When GeSiC2 (R3m, #160) is calculated with HSE06@PBE, the calculated electronic band gap is 2.28 eV.